Calculated properties

At the PBEsol+SOC level, SrCo3B (space group Imma) shows a DOS within ~0.2 eV of EF of 0.923 states/eV per atom, a largest local magnetic moment (spin contribution) of 1.275 μ_B and a magnitude of the largest atomic orbital magnetic moment of 0.071 μ_B.
At the PBEsol level, tetragonal Ni3Pt4Cu (space group P4/mmm, #123) shows a DOS within ~0.2 eV of EF of 1.353 states/eV per atom, a spin polarisation near the Fermi level of -42.28 % and a largest local magnetic moment (spin contribution) of 0.722 μ_B.